Calculated properties

1. a-Hf$_{2}$Si$_{2}$O$_{5}$N$_{2}$, reaction Hf-O + HBr → Hf-Br + H-O of one molecule with one Hf-O bond, at one 2.01 Å bond picked for a low transition state, with the attacked Hf bonded to 5 O and 1 N, and the leaving O to 1 Si and 2 Hf at angles of 94° and 162° to the bond, in the product: r2SCAN+rVV10 (remark: a learned potential made the glass; other bonds change too; the molecule falls apart with no barrier) internuclear distance r between the attacked hafnium and the leaving oxygen 2.51 angstrom, distance between the attacked Hf and the Br of the molecule 2.77 angstrom, distance of the transferred hydrogen atom from the molecule's bromine atom 3.03 angstrom, d(O_leaving–H_transferred) 0.98 angstrom
2. amorphous HfAl2O5, reaction Hf-O + H2 → Hf-H + H-O of one molecule with one Hf-O bond, at one 2 Å bond picked as typical, with the attacked Hf bonded to 7 O, and the leaving O to 1 Al and 2 Hf at angles of 103° and 121° to the bond, with the molecule beside it, before it reacts: r2SCAN+rVV10 (remark: a learned potential made the glass) internuclear distance r between the attacked hafnium and the leaving oxygen 1.99 angstrom, r(Hf_attacked–H_mol) for the molecule's attacking atom 3.42 angstrom, interatomic distance between the reacting molecule's attacking H and the migrating H 0.75 angstrom, d(O_leaving–H_transferred) 2.67 angstrom
3. a-HfO$_{2}$, reaction Hf-O + H2S → Hf-SH + H-O of one molecule with one Hf-O bond, post-reaction configuration for one typical 2.01 Å bond, original first shell of the attacked Hf: 5 O, of the leaving O: 3 Hf at 104° and 137° to the bond: r2SCAN+rVV10 (remark: a learned potential made the glass; other bonds change too; the attacked bond doesn't fully break) internuclear distance r between the attacked hafnium and the leaving oxygen 2.10 angstrom, distance between the attacked Hf and the S of the molecule 2.40 angstrom, distance of the transferred hydrogen atom from the molecule's sulfur atom 4.00 angstrom, d(O_leaving–H_transferred) 0.98 angstrom